HISS gives interstitial H in amorphous In-Zn oxide (In:Zn = 1:3) (28 sampled sites that can trap electrons, Fermi level at the conduction band minimum) (remark: a learned potential made the glass) a share of sites whose stable charge is +1 of 100 %.

HSE06 (relaxed in HSE06) gives amorphous InGaZnO4 containing an H_i defect (Fermi level at the conduction band minimum (CBM), statistics over 61 possible electron trap sites) (remark: a learned potential made the glass) a share of sites whose stable charge is +1 of 100 %.

HSE06 (relaxed in HSE06) predicts that H_O (one H on an O site) in amorphous In-Ga-Zn oxide with In:Ga:Zn = 1:4:1 (Fermi level at the conduction band minimum (CBM), statistics over 24 possible electron trap sites) (remark: a learned potential made the glass; not checked against measurements) has a share of sites whose stable charge is +1 of 100 %.

HSE06 (relaxed in HSE06) gives H_O (one H on an O site) in amorphous In-Ga-Zn oxide with In:Ga:Zn = 4:1:1 (Fermi level at the conduction band minimum (CBM), statistics over 15 possible electron trap sites) (remark: a learned potential made the glass; not checked against measurements) a share of sites whose stable charge is +1 of 100 %.

HISS gives H_O (one H on an O site) in amorphous In-Ga-Zn oxide with In:Ga:Zn = 3:1:1 (Fermi level at the conduction band minimum (CBM), statistics over 20 possible electron trap sites) (remark: a learned potential made the glass; not checked against measurements) a share of sites whose stable charge is +1 of 100 %.

HISS predicts that an H-occupied O vacancy in amorphous In-Zn oxide with In:Zn = 1:5 (Fermi level at the conduction band minimum (CBM), statistics over 17 possible electron trap sites) (remark: a learned potential made the glass; not checked against measurements) has a share of sites whose stable charge is +1 of 94 % and a share of sites whose stable charge is -1 of 6 %.

HSE06 gives H_i defect in amorphous In-Ga-Zn oxide, cation ratio In:Ga:Zn = 5:1:3 (Fermi level at the conduction band minimum (CBM), statistics over 24 possible electron trap sites) (remark: a learned potential made the glass) a share of sites whose stable charge is +1 of 100 %.

DD-PBE0 predicts that hydrogen-occupied oxygen vacancy (one H) in amorphous In2O3 (Fermi level at the conduction band minimum (CBM), statistics over 8 possible electron trap sites) (remark: a learned potential made the glass; not checked against measurements) has a share of sites whose stable charge is +1 of 100 %.

HISS gives interstitial H in amorphous In-Ga-Zn oxide (In:Ga:Zn = 2:1:2) (28 sampled sites that can trap electrons, Fermi level at the conduction band minimum) (remark: a learned potential made the glass) a share of sites whose stable charge is +1 of 93 % and a share of sites whose stable charge is -1 of 7 %.

HSE06 (relaxed in HSE06) gives interstitial H in amorphous In-Ga-Zn oxide (In:Ga:Zn = 3:2:1) (32 sampled sites that can trap electrons, Fermi level at the conduction band minimum) (remark: a learned potential made the glass) a share of sites whose stable charge is +1 of 100 %.

HSE06 (relaxed in HSE06) predicts that an H-occupied O vacancy in amorphous In-Zn oxide with In:Zn = 1:2 (Fermi level at the conduction band minimum (CBM), statistics over 21 possible electron trap sites) (remark: a learned potential made the glass; not checked against measurements) has a share of sites whose stable charge is +1 of 100 %.

HSE06 gives interstitial H in amorphous In-Ga oxide (In:Ga = 3:1) (32 sampled sites that can trap electrons, Fermi level at the conduction band minimum) (remark: a learned potential made the glass) a share of sites whose stable charge is +1 of 100 %.

HSE06 predicts that an H-occupied O vacancy in amorphous In-Ga oxide with In:Ga = 1:1 (Fermi level at the conduction band minimum (CBM), statistics over 24 possible electron trap sites) (remark: a learned potential made the glass; not checked against measurements) has a share of sites whose stable charge is +1 of 96 % and a share of sites whose stable charge is -1 of 4 %.

HSE06 predicts that H interstitial in an amorphous Ga-Zn mixed oxide (Ga:Zn = 5:1 by moles of metal) (Fermi level at the conduction band minimum (CBM), statistics over 32 possible electron trap sites) (remark: a learned potential made the glass) has a share of sites whose stable charge is +1 of 84 % and a share of sites whose stable charge is -1 of 16 %.

DD-PBE0 predicts that H_i defect in amorphous In-Ga-Zn oxide, cation ratio In:Ga:Zn = 1:2:1 (Fermi level at the conduction band minimum (CBM), statistics over 32 possible electron trap sites) (remark: a learned potential made the glass) has a share of sites whose stable charge is +1 of 56 % and a share of sites whose stable charge is -1 of 44 %.

HSE06 gives an H-occupied O vacancy in amorphous In-Ga oxide with In:Ga = 2:1 (Fermi level at the conduction band minimum (CBM), statistics over 17 possible electron trap sites) (remark: a learned potential made the glass; not checked against measurements) a share of sites whose stable charge is +1 of 100 %.

HSE06 (relaxed in HSE06) gives H interstitial in an amorphous In-Ga mixed oxide (In:Ga = 1:5 by moles of metal) (Fermi level at the conduction band minimum (CBM), statistics over 31 possible electron trap sites) (remark: a learned potential made the glass) a share of sites whose stable charge is +1 of 94 % and a share of sites whose stable charge is -1 of 6 %.

HISS gives an O vacancy holding one H in amorphous In-Zn oxide (In:Zn = 2:1) (18 sampled sites that can trap electrons, Fermi level at the conduction band minimum) (remark: a learned potential made the glass; not checked against measurements) a share of sites whose stable charge is +1 of 100 %.

HSE06 (relaxed in HSE06) gives interstitial H in amorphous In-Ga-Zn oxide (In:Ga:Zn = 2:1:1) (26 sampled sites that can trap electrons, Fermi level at the conduction band minimum) (remark: a learned potential made the glass) a share of sites whose stable charge is +1 of 100 %.

DD-PBE0 gives H_O (one H on an O site) in amorphous In-Sn-Zn oxide with In:Sn:Zn = 3:1:2 (Fermi level at the conduction band minimum (CBM), statistics over 11 possible electron trap sites) (remark: a learned potential made the glass; not checked against measurements) a share of sites whose stable charge is +1 of 100 %.

HISS gives H interstitial in an amorphous In-Zn mixed oxide (In:Zn = 5:1 by moles of metal) (Fermi level at the conduction band minimum (CBM), statistics over 28 possible electron trap sites) (remark: a learned potential made the glass) a share of sites whose stable charge is +1 of 100 %.

HSE06 (relaxed in HSE06) gives H_O (one H on an O site) in amorphous In-Ga-Zn oxide with In:Ga:Zn = 5:1:6 (Fermi level at the conduction band minimum (CBM), statistics over 18 possible electron trap sites) (remark: a learned potential made the glass; not checked against measurements) a share of sites whose stable charge is +1 of 100 %.

r²SCAN gives an H-occupied O vacancy in amorphous Ga-Zn oxide with Ga:Zn = 1:5 (Fermi level at the conduction band minimum (CBM), statistics over 21 possible electron trap sites) (remark: a learned potential made the glass; not checked against measurements) a share of sites whose stable charge is +1 of 100 %.

HSE06 (relaxed in HSE06) gives H_O (one H on an O site) in amorphous In-Ga-Zn oxide with In:Ga:Zn = 3:1:2 (Fermi level at the conduction band minimum (CBM), statistics over 14 possible electron trap sites) (remark: a learned potential made the glass; not checked against measurements) a share of sites whose stable charge is +1 of 100 %.